Simulation summary

crystal & system & method & remark & result \\
\hline
bare Cu(100) & P atom (bonded to 3 H, and to Cu of the surface) of intact adsorbed PH3, coverage 0.99 per nm² & PBEsol ΔSCF on r2SCAN+rVV10 geometries & its lab check passed, but had no case like this & P 2p3/2 binding energy (referenced to the Fermi level, calibrated to one measured line) 130.98 eV \\
SiO2/Si(001) interface & added P atom (bonded to 3 Si at 2.22 to 2.28 Å; 3.9 Å into the Si from the interface) at P on Si's site with added H (charge 0; 3.2 Å into the Si from the interface) in a stack & PBEsol ΔSCF on HSE06 geometries & atoms' shifts narrowly missed their lab check; one small model of the interface & Si-VBM-referenced P 2p3/2 binding energy Eb with single-line calibration to experiment 128.70 eV \\